Computed values

- hafnium titanate (HfTiO4) (space group P-4m2, tetragonal), on the lattice of HfSnO4: GW (G0W0 from PBE) computed band gap 3.56 eV; vs lab value: HfTiO4 (orthorhombic, Pbcn): optical gap = 3.42 eV (nanostructure, nanocrystalline sputtered film, allowed indirect transition, optical transmission)
- InGa2As3 (space group P3m1): PET-OMat-S (machine-learned potential) volume 25.8 Å³/atom